α-cristobalite SiO2(101) surface with 4.9 single silanol groups per nm², C atom (in C3H10NOSi; bonded to 3 H and Si) of the adsorbed product of the step O-SiMe2(NMe2)* + H2O → O-SiMe(NMe2)(OH)* + CH4 (earlier: SiMe2(NMe2)2 binds at O-H and loses NMe2 as HNMe2), θ = 0.61 nm⁻² by r2SCAN+rVV10 (remark: the product may have lower forms) -> bond length C-H 1.09 Å, bond length C-Si 1.84 Å, height above the adsorbate-free surface's top heavy atom 2.8 Å
bare α-Al2O3(0001), C atom (bonded to 3 H and N; one of 3 alike) of intact adsorbed NMe3, coverage 0.73 per nm² by r2SCAN+rVV10 -> bond length C-H 1.09 Å, bond length C-N 1.48 Å, height above the adsorbate-free surface's top heavy atom 2.8 Å
hydroxyl-covered wurtzite-type ZnO(0001) bearing 5.6 bridge-bonded OH groups per square nanometer, C atom (in C2H5O3Zn; bonded to 2 H, O and C) of the adsorbed product of the step O-ZnEt* + O3 → O-Zn(CH2CH2-OOOH)* (earlier: ZnEt2 binds at O-H and loses Et as C2H6), θ = 0.92 nm⁻² by r2SCAN+rVV10 (remark: the slab has an unscreened polarization field; the product may have lower forms) -> bond length C-H 1.09 Å, bond length C-O 1.46 Å, bond length C-C 1.51 Å, height above the adsorbate-free surface's top heavy atom 2.7 Å
Si(100)-(2×1):H with H–Si–Si–H dimers, C atom (in C12H30HfN3; bonded to 3 H and C; one of 6 alike) of the adsorbed product of the step Si-H* + Hf(NEt2)4 → Si-Hf(NEt2)3* + HNEt2, θ = 0.85 nm⁻² by r2SCAN+rVV10 (remark: the product may have lower forms) -> bond length C-H 1.09 Å, bond length C-C 1.52 Å, height above the adsorbate-free surface's top heavy atom 4.4 Å